Calculated properties

Formula	Symmetry	System	Method	Electronic density of states near the Fermi level (within about 0.2 eV) [states/eV per atom]
TaWN2	Imm2	(100) surface, 4.3 Å film	optB88-vdW	0.898
tungsten phosphide WP	-	(100) film, around 11 angstroms thick, outermost phosphorus swapped out for nitrogen	revPBE	0.602